Calculated properties

We ran r2SCAN-D4//ωB97X-D3(BJ) on O⁻ formation from gaseous SbO2(OH) by electron-induced ion-pair dissociation, leaving SbO(OH)⁺ (remark: not checked against measurements) and found that its thermochemical threshold energy at 0 K is 10.54 eV.